Calculated properties

Q: What does Meep, on r2SCAN+rVV10 give for cubic NbC?
A: The wire-grid PER at 248 nm is 35.4 dB and the WGP transmittance at 248 nm is 45 %.

Q: What does Meep, on r2SCAN with the gap of HSE06 give for rhombohedral La6IrO12 (R-3)?
A: The wire-grid PER at 248 nm is 1.0 dB and the WGP transmittance at 248 nm is 96 %.

Q: What does Meep, on r2SCAN give for orthorhombic NaSrZn3Si (Fmmm)?
A: The wire-grid PER at 248 nm is 15.4 dB and the WGP transmittance at 248 nm is 40 %.

Q: What does Meep, on r2SCAN give for tetragonal BaAu4Cd4 (P4_2/nmc)?
A: The wire-grid PER at 248 nm is 14.8 dB and the WGP transmittance at 248 nm is 39 %.

Q: What does Meep, on r2SCAN give for TmCu4Ag (F-43m)?
A: The wire-grid PER at 248 nm is 19.8 dB and the WGP transmittance at 248 nm is 43 %.

Task: estimate the Meep, on r2SCAN result for tetragonal Pt3CuZn4 (I4/mmm).
Answer: wire-grid PER at 248 nm 26.9 dB and WGP transmittance at 248 nm 44 %

Task: estimate the Meep, on r2SCAN result for CsCl-type FeCo.
Answer: wire-grid PER at 248 nm 18.4 dB and WGP transmittance at 248 nm 48 %

Q: What does Meep, on r2SCAN give for orthorhombic LaNiAg (Cmcm)?
A: The wire-grid PER at 248 nm is 21.0 dB and the WGP transmittance at 248 nm is 45 %.

Q: What does Meep, on r2SCAN give for orthorhombic Fe2CuGe2 (Pmma)?
A: The wire-grid PER at 248 nm is 30.3 dB and the WGP transmittance at 248 nm is 45 %.

Q: What does Meep, on r2SCAN give for orthorhombic Y3HfN4 (Cmmm)?
A: The wire-grid PER at 248 nm is 18.8 dB and the WGP transmittance at 248 nm is 54 %.

Task: estimate the Meep, on r2SCAN+U with the gap of HSE06 result for triclinic FeVMoO7 (P-1).
Answer: wire-grid PER at 248 nm 20.2 dB and WGP transmittance at 248 nm 53 %

Q: What does Meep, on r2SCAN+U with the gap of HSE06 give for MnSiO3 (C2/c)?
A: The wire-grid PER at 248 nm is 0.2 dB and the WGP transmittance at 248 nm is 98 %.